Crystal  Symmetry  Method  Remark  Highest optical phonon frequency at Γ [cm-1]
RaF2  Fm-3m  r²SCAN  without LO-TO splitting  228
Ti4CdCu3O12  Im-3  r²SCAN  without LO-TO splitting  729